Simulation summary

According to r2SCAN meta-GGA, Ca$_2$RhO$_3$ (space group Immm) has an interband contribution to ε$_2$ at 3 eV of 1.7 and an interband contribution to ε$_2$ at 5 eV of 2.8. At the r2SCAN meta-GGA level, ZnSbF$_6$ (space group R-3) shows an interband contribution to ε$_2$ at 3 eV of 0.00 and an interband contribution to ε$_2$ at 5 eV of 0.99.